Relaxed structures from a DFT study of these cases:
- interstitial Br in WN (Pm-3m); Br takes a site of N and pushes that atom out
- a neutral N vacancy in WN (Pm-3m)
- Br trapped at a vacancy of N in WN (Pm-3m)
- a neutral W vacancy in WN (Pm-3m)
- Br trapped at a vacancy of W in WN (Pm-3m)
- Br migration by the interstitial mechanism in WN (Pm-3m); at rest Br takes a site of N and pushes that atom out

They can include metastable forms, forms that only their symmetry keeps from distorting, and reference structures, such as a clean host or a free molecule. Many lattices were held, and may come from another functional. Learned potentials proposed many of the starting structures, and made any amorphous part.

A supercell (1 Br, 48 N and 48 W atoms), relaxed in r2SCAN:
97
Lattice="8.2168 0 8.2168 0 8.2168 8.2168 -8.2168 0 8.2168" pbc="T T T"
W 0.006 2.029 2.034
N -2.06 0.001 4.107
N -0.02 2.043 4.106
W -2.037 2.054 4.129
N -4.127 0.016 6.171
W -2.099 0.007 6.167
Br 4.067 0.414 6.168
W -4.088 2.051 6.155
W 0.029 2.108 6.167
W -2.058 4.098 6.156
N 0.004 4.1 6.176
W 0.053 6.09 6.171
N 2.012 0.01 8.203
N 6.206 0.008 8.216
W -2.025 2.04 8.207
N -4.111 2.052 8.187
N 0.005 2.053 8.215
N -2.043 4.114 8.206
N 2.06 4.112 8.24
N 0.013 6.148 8.223
W 2.064 6.153 8.24
W 2.11 2.073 8.266
N 4.097 2.072 8.276
W 6.053 2.066 8.341
W -4.096 2.023 10.174
W -1.972 4.092 10.206
W -2.06 0.001 10.274
N 4.11 0.007 10.28
W 0.008 2.026 10.263
W 4.111 2.095 10.322
N -4.107 4.114 10.286
N 0.013 4.109 10.273
W 2.051 4.112 10.273
N 4.112 4.127 10.306
W 0.006 6.193 10.27
W 4.098 6.16 10.297
N -0.002 8.215 10.274
W -2.087 2.032 12.194
N 2.06 0.007 12.318
N -4.113 1.959 12.285
N 0.009 2.038 12.321
W -6.173 2.056 12.289
W 2.034 2.061 12.322
N 4.106 2.052 12.345
N -6.287 4.129 12.3
N -2.027 4.111 12.316
N 2.053 4.117 12.328
N 6.177 4.114 12.332
N -0.006 6.137 12.326
N -4.105 6.155 12.322
W -2.018 6.198 12.327
W 2.05 6.178 12.331
N 4.111 6.182 12.345
N 1.991 8.207 12.332
W -4.173 3.994 12.453
N -1.895 2.045 14.373
W 0.171 2.091 14.383
W -6.105 4.103 14.405
N -0.008 4.093 14.389
W 2.044 4.112 14.37
N 4.105 4.104 14.382
W -2.139 4.196 14.419
W -0.027 6.067 14.389
W 4.125 6.075 14.373
W -4.095 6.238 14.449
W 1.739 8.133 14.371
W -6.159 8.197 14.383
N -0.137 8.199 14.376
N -4.113 4.081 14.523
N -0.004 2.045 16.432
W 2.02 2.044 16.442
N 2.055 4.116 16.417
W -2.053 6.145 16.442
N -0.009 6.144 16.438
W 2.039 6.189 16.434
N 4.112 6.177 16.41
W 6.192 6.191 16.421
N -6.158 8.213 16.439
N -2.05 8.211 16.437
N -2.049 4.109 16.459
N -4.107 6.174 16.464
W 1.99 4.11 18.42
W 4.098 6.207 18.415
W -2.038 4.104 18.493
N -0.013 4.109 18.48
W 0.017 6.19 18.483
W -6.143 8.201 18.486
N -4.107 8.208 18.484
N 0.005 8.215 18.481
W 2.078 8.198 18.48
W 6.153 8.216 18.473
N 0.002 6.154 20.543
W 2.03 6.197 20.519
N -1.995 8.203 20.54
W -2.038 6.178 20.562
W -1.821 8.091 22.599
N 0.09 8.19 22.595

A supercell (1 Br, 48 N and 48 W atoms), relaxed in r2SCAN:
97
Lattice="8.2168 0 8.2168 0 8.2168 8.2168 -8.2168 0 8.2168" pbc="T T T"
N -2.042 0.009 4.106
N -0.01 2.041 4.106
W 2.045 2.027 4.12
W -2.025 0.029 6.164
N -0.002 0.001 6.162
N -4.12 0.137 6.165
W 3.92 1.748 6.172
W -0.03 2.024 6.164
N -0.138 4.119 6.162
W 1.741 4.065 6.171
N -6.166 0.003 8.215
N -2.043 0.009 8.222
N -0.01 2.042 8.222
W 2.045 2.027 8.204
N 4.104 2.02 8.197
W -6.166 2.06 8.235
N -4.114 2.064 8.229
W -2.067 2.065 8.224
N -2.065 4.113 8.229
N 2.027 4.101 8.193
W -2.061 6.165 8.236
N -0.004 6.165 8.215
W 6.162 2.054 8.373
N 4.11 4.106 10.239
W -2.047 0.002 10.282
W 6.17 0.003 10.262
W -4.111 2.046 10.288
W -0.003 2.046 10.282
W 4.107 2.046 10.257
W 8.213 2.046 10.262
W -6.158 4.121 10.291
N -4.107 4.106 10.308
W -2.047 4.11 10.288
N 0.005 4.106 10.265
W 2.06 4.121 10.255
W -4.122 6.157 10.291
W 0.015 6.158 10.268
W 4.095 6.156 10.255
N 0.004 8.212 10.263
W 2.058 8.201 10.268
W -2.054 2.053 12.168
N 2.05 0.004 12.329
N -4.113 2.005 12.344
N 0.004 2.057 12.332
W 2.049 2.06 12.308
N 4.102 2.064 12.315
W 6.152 2.064 12.319
N -6.203 4.101 12.349
N -2.006 4.112 12.345
N 2.067 4.104 12.313
N 6.152 4.113 12.315
W 2.069 6.147 12.291
N 4.112 6.149 12.313
N -4.102 6.201 12.349
W -2.028 6.17 12.337
N 0.02 6.172 12.32
N 2.043 8.196 12.32
Br -4.098 4.097 14.293
N -0.006 0.005 14.379
W 2.004 0.001 14.381
N -2.018 2.017 14.38
W 0.17 2.023 14.381
W 4.131 2.107 14.379
N 0.134 4.114 14.382
W 2.095 4.113 14.38
N 4.103 4.112 14.38
W 6.108 4.085 14.379
W -1.748 4.295 14.389
W 4.103 6.121 14.38
W 0.051 6.198 14.381
W -4.066 6.475 14.387
W 6.192 8.046 14.381
N 4.101 8.082 14.383
W 2.018 8.165 14.381
N 0.003 2.058 16.428
N -2.021 4.112 16.414
N 2.067 4.104 16.448
N 4.112 6.148 16.448
W -6.168 6.168 16.424
N -4.103 6.189 16.41
W -2.029 6.171 16.421
N 0.019 6.172 16.441
N 2.044 8.196 16.441
N 6.157 8.213 16.429
W 2.07 6.146 16.469
W -2.048 4.109 18.474
N 0.003 4.106 18.493
W 0.014 6.158 18.493
N -4.107 8.211 18.482
N 0.004 8.212 18.497
W 2.058 8.201 18.493
N 4.11 8.212 18.493
W -2.06 6.166 20.525
N -0.005 6.165 20.546
W 2.047 6.169 20.549
N -2.058 8.212 20.549
W -0.002 6.212 22.598

A supercell (1 Br, 48 N and 48 W atoms), relaxed in r2SCAN:
97
Lattice="8.2168 0 8.2168 0 8.2168 8.2168 -8.2168 0 8.2168" pbc="T T T"
N -0.057 0.001 1.908
N -2.065 0.001 4.107
Br 0.725 0.001 4.108
N 3.014 0.001 4.107
N -0.058 2.205 4.107
W -6.164 0.001 6.165
N -4.119 0.001 6.164
W -2.055 0.001 6.179
W 2.11 0.001 6.152
N 4.151 0.001 6.231
W 6.147 0.001 6.162
W -0.027 2.117 6.225
N -0.002 4.129 6.178
N -0.058 0.001 6.307
N -6.152 0.001 8.216
N -2.063 0.001 8.224
N 2.065 0.001 8.216
N 6.154 0.001 8.207
W -6.156 2.055 8.217
N -4.109 2.066 8.208
W -2.063 2.056 8.216
N -0.002 2.074 8.236
W 2.061 2.055 8.214
N 4.107 2.066 8.224
W 6.154 2.056 8.215
N -2.061 4.109 8.216
N 2.058 4.109 8.216
N -0.002 6.145 8.196
N -4.066 0.001 10.2
W -4.096 2.074 10.249
W -0.027 6.097 10.207
W -6.11 0.001 10.28
W -2.065 0.001 10.27
N 0.005 0.001 10.266
W 2.049 0.001 10.267
N 4.098 0.001 10.268
W 6.166 0.001 10.252
W 0.001 2.047 10.281
W 4.11 2.042 10.281
W -6.154 4.109 10.275
N -4.11 4.117 10.26
W -2.066 4.108 10.271
N -0.002 4.089 10.254
W 2.063 4.11 10.275
N 4.107 4.101 10.26
W 6.151 4.11 10.271
W -4.107 6.176 10.281
N -2.054 0.001 12.324
N 2.055 0.001 12.324
W -6.107 2.033 12.324
N -4.065 2.127 12.324
W -2.067 2.051 12.324
N 0.004 2.064 12.324
W 2.05 2.056 12.324
N 4.098 2.059 12.324
W 6.163 2.07 12.324
N -6.15 4.107 12.324
N -2.065 4.1 12.324
N 2.067 4.112 12.324
N 6.152 4.118 12.324
N -0.058 6.013 12.324
W -2.053 6.148 12.324
N 4.151 6.091 12.324
N -4.119 6.159 12.324
W 2.11 6.185 12.324
W 6.149 6.167 12.324
N 0.005 0.001 14.382
W 0.001 2.044 14.368
W 4.11 2.046 14.367
W -4.096 2.078 14.399
W -6.158 4.109 14.374
N -4.11 4.117 14.388
W -2.062 4.108 14.378
N -0.002 4.089 14.395
W 2.059 4.11 14.374
N 4.107 4.101 14.388
W 6.155 4.11 14.378
W -0.027 6.101 14.442
W 4.121 6.141 14.399
W -4.107 6.172 14.367
N -0.002 2.074 16.413
N -2.061 4.109 16.433
N 2.058 4.109 16.433
W -6.156 6.163 16.434
N -4.109 6.152 16.424
W -2.063 6.162 16.433
W 2.06 6.163 16.431
N 4.107 6.152 16.441
W 6.154 6.162 16.432
N -0.002 6.145 16.453
W -0.027 2.121 18.424
N -0.002 4.129 18.47
W -4.096 6.144 18.466
W 0.001 6.171 18.497
N 0.004 6.154 20.541
W 2.05 6.163 20.541
W 0.001 6.175 22.584

A supercell (1 Br, 48 N and 48 W atoms), relaxed in r2SCAN:
97
Lattice="8.2168 0 8.2168 0 8.2168 8.2168 -8.2168 0 8.2168" pbc="T T T"
W -1.998 0 2.063
N 0.011 0 2.081
N 2.262 0.002 3.979
N 0.006 2.221 4.047
N -2.071 0.001 4.129
Br 0.386 0.001 4.784
N -4.19 0.001 6.178
W -2.248 0 6.208
N 4.147 0.001 6.155
W 6.135 0.001 6.163
W -0.003 2.074 6.22
W -2.018 4.101 6.168
N -0.001 4.118 6.168
W 2.012 4.092 6.173
W 2.215 0.002 6.297
N -0.251 0 6.637
N -6.169 0.001 8.177
N 6.171 0.001 8.225
W 6.174 2.043 8.225
N -4.122 2.068 8.209
W -2.075 2.073 8.228
N -0.005 2.089 8.242
W 2.067 2.069 8.212
N 4.117 2.058 8.221
N -2.06 4.116 8.216
N 2.058 4.107 8.211
W -2.042 6.174 8.224
N 0 6.159 8.203
W 2.041 6.158 8.222
N -2.127 0 8.254
N 2.07 0.001 8.265
W -6.165 0.001 10.184
N -4.096 0.001 10.249
W -4.106 2.021 10.249
W -2.007 0.001 10.268
N 0.004 0.001 10.263
W 2.009 0 10.284
N 4.115 0.001 10.277
W 4.115 2.002 10.271
W -0.005 2.104 10.263
W -6.105 4.115 10.256
N -4.102 4.115 10.263
W -2.095 4.109 10.266
N 0.005 4.093 10.255
W 2.112 4.103 10.256
N 4.114 4.103 10.263
W 6.122 4.109 10.266
W 0.006 6.097 10.274
N -2.058 0.001 12.331
N 2.05 0.001 12.324
W 2.046 2.039 12.316
N -4.079 2.075 12.321
W -2.042 2.051 12.322
N 0.005 2.06 12.329
N 4.099 2.057 12.325
W 6.133 2.095 12.326
W -6.066 2.172 12.275
N -6.142 4.148 12.321
N -2.065 4.097 12.325
N 2.075 4.071 12.321
N 6.152 4.121 12.325
N 0.005 5.997 12.265
W 2.15 6.046 12.274
W -2.083 6.123 12.325
N 4.137 6.143 12.321
N -4.118 6.161 12.325
N -0.016 0.001 14.377
W 2.043 0.001 14.365
W -0.004 2.018 14.376
W -4.099 2.115 14.394
W 4.105 2.112 14.374
N -4.112 4.109 14.381
W -2.018 4.117 14.384
N -0.001 4.1 14.386
W 2.012 4.127 14.39
N 4.105 4.109 14.38
W -4.112 6.106 14.374
W -0.004 6.144 14.437
W 4.118 6.104 14.394
N 0 2.059 16.42
W 2.041 2.06 16.438
N -2.06 4.101 16.433
N 2.058 4.111 16.427
W -2.075 6.144 16.445
W 2.067 6.149 16.43
N -4.122 6.15 16.426
N 4.117 6.16 16.438
N -0.005 6.129 16.459
W 0.006 2.121 18.491
N 0.005 4.125 18.472
W -0.004 6.114 18.48
W -4.106 6.197 18.466
W 4.116 6.216 18.488
W -2.042 6.167 20.539
N 0.004 6.158 20.546
W 2.046 6.179 20.533
W -0.004 6.2 22.593

A supercell (1 Br, 47 N and 48 W atoms), relaxed in r2SCAN:
96
Lattice="8.2168 0 8.2168 0 8.2168 8.2168 -8.2168 0 8.2168" pbc="T T T"
N 0 2.087 4.087
W 0 2.054 6.149
W -4.107 2.055 6.164
W 4.109 2.055 6.164
W -2.056 4.106 6.165
N 0.001 4.106 6.164
W 2.057 4.107 6.165
W 0.001 6.159 6.18
W -2.044 2.043 8.2
N 0.001 2.04 8.208
W 2.045 2.043 8.201
W -6.147 2.068 8.225
N -4.098 2.059 8.219
N 4.099 2.059 8.219
W 6.148 2.068 8.225
N -2.06 4.097 8.219
N 2.061 4.097 8.219
W -2.069 6.145 8.225
N 0.001 6.123 8.241
W 2.07 6.146 8.224
W 2.004 0 10.273
W 0.001 2.002 10.273
W -4.091 2.091 10.273
W 4.091 2.091 10.273
N 0.001 3.964 10.271
W -6.123 4.124 10.273
N -4.108 4.107 10.272
W -2.092 4.089 10.273
W 2.093 4.089 10.273
N 4.109 4.107 10.272
W 6.125 4.124 10.273
W 0 5.84 10.274
W -4.125 6.122 10.273
W 4.127 6.122 10.273
Br 0 8.215 10.257
W -2.044 2.043 12.345
N 0 2.04 12.337
W 2.045 2.043 12.344
W -6.147 2.068 12.32
N -4.098 2.059 12.326
N 4.099 2.059 12.326
W 6.148 2.067 12.32
N -6.156 4.116 12.326
N -2.06 4.097 12.326
N 2.061 4.097 12.326
N 6.157 4.116 12.326
W -2.069 6.146 12.32
N 0.001 6.126 12.304
W 2.07 6.146 12.32
W -6.172 6.17 12.345
N -4.117 6.154 12.326
N 4.119 6.154 12.326
W 6.173 6.17 12.344
N -2.089 8.215 12.304
N 2.09 8.215 12.304
N 0 8.215 14.345
W 0 2.055 14.397
N -4.108 4.107 14.381
W -2.056 4.106 14.381
N 0.001 4.107 14.382
W 2.057 4.107 14.381
N 4.109 4.107 14.381
W -4.108 6.158 14.381
W 0.001 6.159 14.366
W 4.108 6.158 14.381
W -6.159 8.214 14.397
N -4.108 8.215 14.381
W -2.056 8.216 14.366
W 2.057 8.215 14.366
N 4.109 8.215 14.381
W 6.16 8.215 14.397
N -2.061 4.116 16.436
N 2.061 4.117 16.436
N -4.098 6.154 16.436
W -2.044 6.17 16.418
N 0.001 6.174 16.425
W 2.045 6.171 16.417
N 4.099 6.154 16.436
N -2.042 8.215 16.425
N 2.043 8.215 16.425
N 0.001 2.09 16.458
N -6.125 8.215 16.458
N 6.126 8.215 16.458
W 0.002 2.373 18.491
N 0.001 4.25 18.49
W 0 6.212 18.489
W -5.842 8.216 18.491
N -3.965 8.215 18.491
W -2.003 8.214 18.489
N 0.001 8.215 18.492
N 3.966 8.215 18.492
W 5.842 8.213 18.491
N 0.001 6.173 20.554
N -2.041 8.215 20.554
N 2.042 8.215 20.554
N 0 8.215 22.634

A supercell (1 Br, 48 N and 47 W atoms), relaxed in r2SCAN:
96
Lattice="8.2168 0 8.2168 0 8.2168 8.2168 -8.2168 0 8.2168" pbc="T T T"
N -0.192 0.06 2.055
N -2.092 0.001 4.117
W -2.058 2.05 4.121
N -0.006 2.039 4.113
W 2.052 2.012 4.166
N 2.052 0.058 4.3
W -2.056 0.009 6.163
W -4.1 2.044 6.159
W -0.012 2.043 6.168
W 4.116 2.044 6.168
W -2.056 4.104 6.164
N -0.002 4.107 6.163
W 0.004 6.156 6.165
N -6.165 0.059 8.027
N -2.02 0.001 8.21
N 6.125 0 8.209
N -4.106 2.039 8.214
W -2.054 2.05 8.206
N 0.001 2.075 8.221
W 2.053 2.099 8.228
N 4.104 2.076 8.221
N -2.057 4.11 8.218
N 2.053 4.139 8.214
W -2.055 6.161 8.222
N -0.008 6.194 8.211
N 2.053 0.014 8.264
N 0.044 0.014 10.272
W 2.052 0.003 10.272
N 4.061 0.015 10.272
N -3.919 0.06 10.272
W -4.057 2.009 10.272
W 8.162 2.009 10.272
W 0.007 2.106 10.272
W 4.098 2.105 10.272
W -6.164 4.032 10.272
N -4.116 4.104 10.272
W -2.083 4.091 10.272
N -0.005 4.141 10.271
W 2.053 4.12 10.272
N 4.11 4.141 10.272
W -0.124 6.234 10.272
Br 2.053 7.438 10.272
N -2.02 0 12.334
N 2.053 0.014 12.28
N -4.106 2.039 12.33
W -2.054 2.05 12.338
N 0.001 2.075 12.323
W 2.052 2.099 12.316
N 4.104 2.075 12.323
N -6.164 4.105 12.322
N -2.057 4.109 12.326
N 2.052 4.139 12.33
N 6.162 4.109 12.326
N -4.112 6.142 12.324
W -2.055 6.161 12.321
N -0.008 6.194 12.332
N 4.113 6.193 12.333
W 6.16 6.161 12.321
W 2.052 6.225 12.453
N -4.102 8.214 14.345
W -2.056 0.008 14.38
W -0.011 2.043 14.376
W -6.164 4.098 14.352
N -4.109 4.107 14.38
W -2.056 4.103 14.38
N -0.003 4.107 14.38
W 2.052 4.098 14.409
N 4.107 4.107 14.38
W -4.116 6.156 14.382
W 0.004 6.156 14.379
W 4.101 6.155 14.379
N -0.01 8.214 14.415
N 4.115 8.214 14.416
W 2.053 8.202 14.476
W -6.164 6.226 16.309
N -0.006 2.039 16.431
W 2.052 2.013 16.378
W -2.058 2.05 16.423
N -2.055 4.109 16.434
N 2.052 4.105 16.439
N 0.001 6.142 16.437
N 4.104 6.142 16.437
N -4.104 6.194 16.428
W -2.057 6.161 16.439
W 2.053 6.15 16.452
W -2.029 4.091 18.489
N 0.004 4.104 18.489
W 0.018 6.149 18.488
W 4.087 6.149 18.489
W -3.987 6.234 18.489
W -1.957 8.198 18.488
W 6.062 8.198 18.489
N 0.001 6.142 20.541
W 2.052 6.15 20.526
W 2.053 8.202 22.501
N -0.01 8.214 22.561

A supercell (1 Br, 48 N and 47 W atoms), relaxed in r2SCAN:
96
Lattice="8.2168 0 8.2168 0 8.2168 8.2168 -8.2168 0 8.2168" pbc="T T T"
N -2.035 0.002 4.088
N 0.006 2.098 4.11
W 2.07 1.94 4.226
W -6.112 0.001 6.113
N -4.09 0.001 6.125
W 2.104 0.001 6.213
N 4.126 0.001 6.201
W -0.003 2.024 6.161
W -2.023 4.124 6.164
N 0.001 4.107 6.165
W 2.031 4.115 6.15
W -6.148 1.939 8.1
N -2.044 -0.001 8.207
N 6.183 0.002 8.237
N -4.111 2.042 8.215
W -2.069 2.039 8.215
N -0.005 2.049 8.214
W 2.05 2.072 8.229
N 4.115 2.07 8.221
N -2.077 4.09 8.215
N 2.052 4.107 8.217
N 0.003 6.114 8.227
W -2.047 6.151 8.218
W -2.022 0.002 10.271
W 2.037 0.017 10.271
N 4.098 0.002 10.271
W 6.073 0.015 10.271
W -4.035 1.916 10.271
W 0.011 2.007 10.272
W 4.104 2.05 10.271
N -6.173 2.191 10.271
N -0.024 3.969 10.271
N -4.129 4.1 10.271
W -2.167 4.073 10.271
W 2.112 4.139 10.271
N 4.093 4.131 10.271
W 6.071 4.16 10.271
W -0.093 5.841 10.27
W -4.102 6.165 10.271
Br 0.408 8.169 10.274
N -2.044 -0.001 12.335
N -4.109 2.043 12.328
W -2.069 2.039 12.327
N -0.004 2.049 12.329
W 2.051 2.072 12.314
N 4.116 2.07 12.321
W 6.182 2.074 12.307
N -6.17 4.107 12.326
N -2.077 4.09 12.327
N 2.053 4.107 12.325
N 6.145 4.123 12.327
W -6.17 6.141 12.327
N 0.003 6.112 12.314
N -4.104 6.162 12.322
W -2.047 6.15 12.324
N 4.106 6.181 12.329
W 6.147 6.18 12.345
W 2.066 6.201 12.38
N 2.063 8.202 12.392
W -0.002 2.024 14.382
W -4.119 2.083 14.381
W 4.098 2.083 14.379
N -4.107 4.107 14.379
W -2.023 4.125 14.378
N 0.001 4.106 14.377
W 2.031 4.115 14.392
N 4.11 4.107 14.38
W -4.103 6.138 14.377
W 4.114 6.138 14.382
W -0.018 6.193 14.378
W -2.067 8.206 14.358
N -0.001 8.214 14.382
W 6.15 8.206 14.401
N 0.005 2.098 16.433
N -2.072 4.123 16.432
N 2.046 4.107 16.433
W 2.047 6.141 16.432
W -6.151 6.201 16.379
N -4.111 6.181 16.43
W -2.07 6.181 16.413
N -0.007 6.168 16.428
N 4.113 6.162 16.437
N -6.155 8.201 16.368
W -2.036 2.074 16.452
N 2.051 8.215 16.457
W -0.118 2.292 18.488
N -0.032 4.198 18.486
W 2.102 4.258 18.488
W -0.008 6.17 18.488
W -4.104 6.277 18.488
N -4.1 8.208 18.488
N 0.007 8.2 18.488
N -0.007 6.168 20.547
N 2.051 8.215 20.519
W -0.017 6.193 22.597
N -0.001 8.214 22.594
